| Formula | Symmetry | Case | Theory | Remark | Result |
|---|---|---|---|---|---|
| tetragonal Hf2 Nb2 Zn1(110) surface | I4/mmm | 9.4 Å film | HSE | doubtful: it includes the strain energy of another functional's geometry | surface energy σ 2.01 J/m² |
| tetragonal Bi1 Pd12 Sn3 | P4/mmm | neutral palladium self-interstitial (Pd_i), 32-atom cell, from the pure elements | r²SCAN | doubtful | ΔE_f 3.66 eV |
| Pt3PdSe8 | - | neutral Se vacancy (next to 1 Pd and 2 Pt) in a sheet, 48-atom cell, from the pure elements | MS1 | doubtful: it includes the strain energy of another functional's geometry | ΔE_f 1.84 eV |
| rhombohedral Ge11 Sn1 | R3 | neutral missing tin atom (VSn), 48-atom cell | GFN1-xTB (tight binding) | - | mean density of states in a window of roughly ±0.4 eV centred on E_F 0.240 states/eV per atom |
| SrAgTaS4 | P21/m | (001) surface, 7.7 Å film | rev-vdW-DF2 | - | electron affinity (EA) 3.64 eV |
| trigonal C1 Si1 | P3m1 | nickel at the silicon position (NiSi) (site 5 of 5), 1 in 35 | r²SCAN | - | a-axis lattice constant 3.079 Å; c-axis length 12.62 Å; average nearest-neighbor distance at the 4-coordinate dopant site 1.953 Å; relative change in volume per atom 0.229 % |
| monoclinic Cd2 O5 U1 | C2/c | nitrogen at the oxygen position (NO) (site 2 of 3), 1 in 20 | PBEsol+SOC | - | net spin magnetization integrated over the cell 0.990 μ_B; largest local magnetic moment (spin contribution) 0.444 μ_B; maximum magnitude of the site-projected orbital moment 0.109 μ_B |
| tetragonal Mg1 O4 S1(100) surface | I-4 | 13.1 Å film | HSEsol | - | electron affinity (EA) 2.82 eV |
| Mg5Al9 | R-3m | neutral Al vacancy (site 3 of 3), 56-atom cell | GGA-PBEsol | - | mean density of states in a window of roughly ±0.4 eV centred on E_F 0.420 states/eV per atom |
| monoclinic Ca1 Pb2 Sn1 Te4 | P2/m | neutral antisite tin on the tellurium sublattice (SnTe) (next to 1 Ca, 3 Pb and 2 Sn), 32-atom cell | HSE | doubtful: the moment doesn't fit the electron count, so bands are partly filled on this k-mesh | calculated width of the largest electronic gap close to E_F 0.575 eV; calculated energy gap between occupied and unoccupied states 0.000 eV; net spin magnetization integrated over the cell 1 μ_B; largest local magnetic moment (spin contribution) 0.186 μ_B |
| tetragonal Fe1 Mg6 O8 V1 | P4/mmm | - | r²SCAN | doubtful: the run may have ended in a false, metastable or unconverged electronic or spin state | mean density of states in a window of roughly ±0.4 eV centred on E_F 0.231 states/eV per atom; near-E_F spin polarization -17.70 %; largest local magnetic moment (spin contribution) 3.450 μ_B |
| rhombohedral ordered In0.125Ga0.625Al0.25As | R3m | lead at the aluminum position (PbAl) (site 1 of 2), 1 in 6 | GGA-PBEsol | doubtful: it relaxed to a cell whose proportions differ from the given one's by over 8% | net spin magnetization integrated over the cell 0.371 μ_B; largest local magnetic moment (spin contribution) 0.043 μ_B |
| tetragonal Sc3 Zr1(110) surface | P4/mmm | 4.5 Å film | r²SCAN | - | mean density of states in a window of roughly ±0.2 eV centred on E_F 1.887 states/eV per atom |
| monoclinic I6 Se2 Sr6 Te1 | C2/m | - | rMS-RPBEl | - | m_h* (harmonic average over directions) 0.899 m_0 |
| tetragonal Cu1 La1 Ni1 Si2 | P4/nmm | - | HSE | - | mean density of states in a window of roughly ±0.2 eV centred on E_F 0.297 states/eV per atom |
| K2NaZnF6 | I4/m | Sr substituting for K, 1 in 6 | PET-OMAD-S (machine-learned potential) | - | substitution energy -5.90 eV |
| triclinic C1 N3 Zr4 | P-1 | boron at the carbon position (BC), 1 in 4 | GGA-PBEsol | - | substitution energy 0.92 eV |
| monoclinic Hf6 O1 | C2/m | - | GGA-PBEsol | - | mean density of states in a window of roughly ±0.4 eV centred on E_F 0.651 states/eV per atom |
| Hf2MoPt | P4/mmm | neutral Pt vacancy, 32-atom cell, from the pure elements | GGA-PBEsol | - | ΔE_f 3.06 eV |
| monoclinic F8 Ni1 Y2(110) surface | C2/m | 5.5 Å film | r²SCAN | - | total magnetic moment per atom 0.18 μB per atom |
| monoclinic C4 Mo1 Ti2 Zr2 | Cm | - | r²SCAN | - | mean density of states in a window of roughly ±0.4 eV centred on E_F 0.428 states/eV per atom; alloy formation enthalpy from the I4/m parent compounds Ti4MoC4 and Zr4MoC4 56.02 meV per atom |
| rhombohedral Au6 Ge1 Sr1(11-20) surface | R-3m | 6.9 Å film | r²SCAN | - | mean density of states in a window of roughly ±0.2 eV centred on E_F 0.167 states/eV per atom |
| Ta5MoMn2Ga4C4 | Cm | far pair | r²SCAN | doubtful: the reference from which the result counts may be unsound | defect–defect interaction energy (negative if attractive) -0.143 eV |
| tetragonal Cl4 Cs2 I2 Te1 | I4/m | - | r²SCAN | - | a-axis lattice constant 8.038 Å; c-axis length 10.53 Å |